[r²SCAN] Pb₄MgS₅ in No. 79: formation energy per atom = -0.84 eV per atom
[optB86b-vdW] Cu₂In₂Sb(100) surface in No. 12, 4.3 Å film: DOS within ~0.2 eV of EF = 0.758 states/eV per atom
[r²SCAN] LiBa₂RuO₆ in No. 225, substitutional nickel on the lithium site, 1 in 4: DOS within ~0.4 eV of EF = 0.366 states/eV per atom, spin polarization near the Fermi level = 79.87 %, net spin magnetisation per cell = 7 μ_B, maximum local spin moment = 1.726 μ_B
[PBEsol] AuCoO2 in R-3m, (10-10) surface, 8.3 Å film (remark: doubtful): work function φ = 5.04 eV
[PBEsol] SrZnCl₄ in No. 88: Voigt–Reuss–Hill shear modulus = 14.59 GPa, Hill-averaged Young's modulus = 38.74 GPa, elastic constant C11 = 60.34 GPa, elastic constant C12 = 29.99 GPa, elastic constant C13 = 26.75 GPa, elastic constant C33 = 51.81 GPa
[HLE17] Co₂AlSi₂ in No. 164, substitutional nickel on the cobalt site, 1 in 18: DOS within ~0.4 eV of EF = 0.306 states/eV per atom
[r2SCAN+rVV10] Ag7Cu2 in R-3, (0001) surface, 13.6 Å film: surface energy σ = 1.16 J/m²
[PBEsol] Sr₂HgAsSb(100) surface in No. 36, 9.2 Å film: conduction band minimum below the vacuum level = 2.98 eV
[HSE06] CaLa₃Ti₄O₁₂ in No. 6, neutral missing oxygen atom (site 1 of 8), 40-atom cell: DOS within ~0.4 eV of EF = 0.306 states/eV per atom
[HSE06] La₂Ir(101̄0) surface in No. 164, 10.9 Å film (remark: doubtful: it includes the strain energy of another functional's geometry): surface energy σ = 0.90 J/m²
[HSE06] Sr₂Zn₄In₃Ge in No. 21, substitutional gold on the zinc site (site 2 of 3), 1 in 12: substitutional energy = -0.44 eV
[revTPSS] CaMg₄Au₂ in No. 136, neutral magnesium antisite on the gold site, 28-atom cell: DOS within ~0.4 eV of EF = 0.424 states/eV per atom
[SCAN+rVV10] BaCaIr2N2 in P-4m2, Na substituting for Ca, 1 in 4 (remark: doubtful: it includes the strain energy of another functional's geometry): substitutional energy = 2.59 eV
[HSE06] Cd3Hg3S2Te4 in Pm, neutral Cu interstitial, 24-atom cell, from the pure elements (remark: doubtful: it includes the strain energy of another functional's geometry): defect formation energy = 1.05 eV
[r2SCAN+SOC] Pt₂NiCuAl₆ in No. 156, substitutional zinc on the aluminum site (next to 3 Cu and 3 Pt), 1 in 24: substitutional energy = 0.47 eV
[vdW-DF-cx] Au3Cu3Ga in P63/m, (0001) surface, 11.2 Å film: work function φ = 5.00 eV
[PBEsol+U] α-V₂O₅ in No. 59, substitutional gold on the vanadium site, 1 in 8: net spin magnetisation per cell = 2 μ_B, maximum local spin moment = 1.105 μ_B
[PBEsol] ScZn₂BiO₆ in No. 146, substitutional copper on the zinc site (site 2 of 2), 1 in 8: substitutional energy = 2.38 eV
[r²SCAN] La₄AgAl in No. 123, neutral missing lanthanum atom (next to 1 Ag, 4 Al and 9 La), 24-atom cell, from the pure elements: defect formation energy = 0.57 eV
[r2SCAN+D3(BJ)-ATM] Mg₃RuRh₂Sn₃(101̄0) surface in No. 189, 13.0 Å film: work function φ = 4.26 eV
[r²SCAN] Sc₄IrCu₂Zn(101̄0) surface in No. 166, 5.3 Å film: ⟨dNN⟩ = 2.633 Å, geometric slab thickness excluding atomic radii = 4.214 Å, minimum interatomic distance = 2.541 Å
[LDA] Ba2CuO2IBr in I4mm: volume = 21.9 Å³ per atom
[MACE-MPA-0 (machine-learned potential)] BaAu₄Bi in No. 216: bulk modulus = 70 GPa
[r2SCAN+D3(BJ)+SOC] MgHg4Te5 in Cm, Sb substituting for Te (site 5 of 5), 1 in 15 (remark: doubtful: it includes the strain energy of another functional's geometry): substitutional energy = 1.08 eV
[GW (G0W0 from r2SCAN)] LiCNS in No. 62, neutral carbon antisite on the sulfur site, 32-atom cell (remark: doubtful): theoretical largest gap near EF = 3.803 eV
[HSE06] ZnAl₂O₄ spinel: theoretical largest gap near EF = 5.983 eV, theoretical energy gap between occupied and unoccupied states = 5.983 eV
[HSE06] In2Ga4As5Sb in Pm: theoretical energy gap between occupied and unoccupied states = 0.099 eV
[HSE06] ScPd₅Si in No. 123, neutral scandium self-interstitial, 28-atom cell: DOS within ~0.4 eV of EF = 0.133 states/eV per atom
[r²SCAN] Pt₂Au(110) surface in No. 139, 4.0 Å film: DOS within ~0.2 eV of EF = 1.641 states/eV per atom
[HISS] NiAs-type AlP, substitutional silicon on the phosphorus site, 6.25% Si: DOS within ~0.4 eV of EF = 0.111 states/eV per atom
[HSE06] orthorhombic perovskite LaGaO₃: formation energy per atom = -2.80 eV per atom
[HSE06] Sc₂ZrO(112̄0) surface in No. 194, 6.3 Å film: theoretical band-gap energy = 0.00 eV